At the r2SCAN+rVV10 level, C12H8IN3 in P-1 shows an energy of formation of 0.2 eV per atom.

According to r2SCAN+rVV10, monoclinic C13H13NO2 in Cc has an energy of formation of -0.1 eV per atom.

At the r2SCAN+rVV10 level, K2TcBr6 in Fm-3m shows an energy of formation of -1.3 eV per atom.

According to r2SCAN+U, rhombohedral UTl2RbBr6 in R3 has an energy of formation of -1.5 eV per atom.